Zr3TaTe8 (space group R-3m) was studied in LDA (remark: doubtful: it includes the strain energy of another functional's geometry), where its heat of formation equals -0.71 eV/atom.
The (110) face of Cs2TcBr6 (space group Fm-3m) (11.1 Å film) was studied in r²SCAN, where its N(E) within ~0.2 eV of EF equals 1.625 states/eV per atom.
Within SG4, Y3FeAg (space group P21/m) is found to have a N(E) within ~0.2 eV of EF of 1.153 states/eV per atom.
An O-for-P substitution in In4NPAs2 (space group Pm) (1 in 4) was studied in MACE-MPA-0 (machine-learned potential), where its ΔE_sub equals -1.89 eV.
Rh8CoNi (space group P2/m) was studied in PBEsol, where its mixing enthalpy with respect to R-3m Rh4Co and R-3m Rh4Ni equals -0.022 meV atom⁻¹, its Poisson's ratio from the Hill-averaged bulk and shear moduli equals 0.258, its longitudinal acoustic velocity (polycrystalline average) equals 6.404 km/s, its polycrystalline transverse sound velocity equals 3.657 km/s and its Debye temperature (elastic) equals 514.5 K.
A Pd-for-Au substitution in TiAu2Cu (space group P4/mmm) (1 in 16) was studied in r²SCAN, where its cell length a equals 2.999 Å, its c lattice constant equals 6.941 Å, its mean dopant-site bond length (CN = 13) equals 2.841 Å and its change in cell volume per atom equals -0.534 %.
Within r²SCAN, Co2Ge3O8 (space group C2/m) is found to have a V/N of 10.4 A^3/atom.
Within r²SCAN, Ca3Ir2Ge4 (space group C2/m) is found to have a heat of formation of -0.71 eV/atom.
Within HSE06, the (010) surface of MgLa2RhO6 (space group P21/c) (5.6 Å film) (remark: doubtful: this k-mesh is coarse for a metal) is found to have an ionization energy of 6.04 eV.
Within PBEsol+D3(BJ), the (100) face of RbK2I3 (space group Immm) (10.0 Å film) is found to have an ionization energy of 5.30 eV.
Within rMS-RPBEl, the (010) surface of Hf2CoAu (space group P21/m) (6.2 Å film) is found to have a N(E) within ~0.2 eV of EF of 0.972 states/eV per atom.
Within r2SCAN-L, NbMo3 (space group Fm-3m) is found to have a N(E) within ~0.2 eV of EF of 0.540 states/eV per atom and a Fermi velocity averaged over the Fermi surface of 6.695 10⁵ m/s.
MoSiC2 (space group P-4m2) was studied in PBEsol, where its heat of formation equals 0.41 eV/atom.
Within TM, the (11-20) surface of Mg2Cd3STe4 (space group R3m) (8.9 Å film) is found to have an ionization energy of 5.54 eV.
Within r2SCAN+SOC, a Ga-for-Al substitution (site 1 of 2) in Cu3Al (space group P3m1) (12.5% Ga) (remark: doubtful: the k-mesh, or the interpolation on it, may be too coarse) is found to have a N(E) within ~0.4 eV of EF of 0.281 states/eV per atom.
Within HSE06, the (11-20) face of SrSnS3 (space group R-3) (10.2 Å film) is found to have an E_surf of 0.33 J/m2.
Within HSE06, the neutral Ga vacancy (5-fold site) in BaGa3Al4 (space group P4/mmm) (32-atom cell, from the pure elements) (remark: doubtful: it includes the strain energy of another functional's geometry) is found to have a ΔEf of 1.54 eV.
Within HSE06, a neutral H interstitial defect in SnGe6 (space group R-3m) (42-atom cell) is found to have a N(E) within ~0.4 eV of EF of 0.081 states/eV per atom.
The (001) surface of NaIn2I3 (space group Immm) (7.2 Å film) was studied in HSE06, where its electron affinity equals 3.23 eV.
Within PBEsol, the (100) surface of ZrTi4Ir (space group C2/m) (4.0 Å film) is found to have a vacuum work function of 3.78 eV.
Within PET-MAD-S 1.6 (machine-learned potential), the neutral N vacancy in Ti3InN2 (space group P63/mmc) (48-atom cell, from the pure elements) is found to have a ΔEf of 4.01 eV.
Within PBEsol+DMFT, Mo substituting for V in KVCl6 (space group F-43m) (1 in 4) is found to have a highest long-lived on-site d-electron moment in the paramagnetic (PM) phase of 0.895 μ_B and a maximum instantaneous local moment of a d shell of 1.809 μ_B.
Within HSE06, a S-for-Cl substitution (site 1 of 2) in ordered RbCl0.75Br0.25 (space group I4/mmm) (1 in 15) is found to have a calculated largest gap near EF of 2.829 eV, a calculated energy gap between occupied and unoccupied states of 1.893 eV and a net magnetic moment of the simulation cell (spin only) of 1 μ_B.
W3SeS5 (space group Cm) was studied in GFN1-xTB (tight binding) (remark: doubtful: it relaxed to a cell whose proportions differ from the given one's by over 8%), where its isotropic shear modulus μ (Hill approximation) equals 38.41 GPa, its modulus of elasticity (Hill average) equals 95.19 GPa, its mixing enthalpy with respect to R3m WS2 and R3m WSe2 equals -11.87 meV atom⁻¹ and its Poisson's ratio from the Hill-averaged bulk and shear moduli equals 0.239.